Co4GeSi (P4/mmm) / PBEsol / average DOS within approximately ±0.2 eV of the Fermi level 1.486 states/eV per atom / spin polarization near the Fermi level -42.20 % / largest local magnetic moment (spin contribution) 0.290 μ_B
Cu2CdSiSe2Te2 (C2) / r2SCAN / conduction-band effective mass 0.10 mₑ
YPdP (P6_3/mmc) / AM05 / calculated VBM–CBM gap 0.0 eV
ZrAs2O6F2 (P-3m1) / r2SCAN+D3(BJ) (remark: without LO-TO splitting) / highest optical phonon frequency at Γ 1021 cm⁻¹
beta-V2N (P-31m) / r2SCAN / lattice parameter a 4.875 Å / c lattice constant 4.517 Å / calculated density 6.209 g/cm³ / ⟨dNN⟩ 1.982 Å [measured: a = 4.917, c = 4.568 Å (β), density 5.99 g/cm³]
Y3AgGa2 (P4/mmm) / PET-OMat-S (machine-learned potential) / single-crystal elastic constant C44 45.60 GPa / Poisson's ratio (Hill) 0.321 / aggregate compressional wave velocity VP 4.009 km s⁻¹ / polycrystalline shear wave velocity 2.060 km s⁻¹ / Debye temperature from elastic constants 240.4 K
MgZnSe2 (P3m1), at 1.5 gigapascals / PBE0 / calculated smallest direct gap 3.457 eV
Na2CdGeSe4 (I-4) / PET-MAD-S 1.6 (machine-learned potential) / K0 28 GPa
TiTa2Nb5 (I4/mmm), on the lattice of TiTa2W5 / mBEEF / average DOS within approximately ±0.2 eV of the Fermi level 1.307 states/eV per atom
GeSn2Se6 (C2/m) / LDA (remark: doubtful: it includes the strain energy of another functional's geometry) / enthalpy of formation -0.2 eV/atom
AlSc2Zr (P4/mmm) / PBEsol / lowest Γ-point phonon frequency excluding acoustic modes (imaginary reported as negative) 149.4 cm⁻¹ / basal-plane ρe-ph at 300 K 39.79 μΩ cm / e-ph resistivity at 300 K (I ∥ c) 67.41 μΩ cm / electron-phonon coupling constant λ 0.518 / 300 K electron mean free path 2.986 nm
ZrCu2Si2 (I4/mmm) / r2SCAN / enthalpy of formation -0.5 eV/atom